[r2SCAN+rVV10] Co₂Ir₃Ru₂(100) surface (space group C2/m, monoclinic), 13.0 Å film: density of states within about 0.2 eV of the Fermi level = 1.063 states/eV per atom, spin polarisation near the Fermi level = -16.61 %, largest spin moment on one atom = 2.064 μB
[DFT (r2SCAN)] tetragonal CrB (space group I41/amd), (100) surface, 4.3 Å film (remark: doubtful): work function = 4.48 eV [experiment: CrB (Cmcm): work function 3 eV (thermionic emission)]